compound; functional; formation energy [eV/atom]
brownmillerite La2Co2O5; r2SCAN+U; -2.62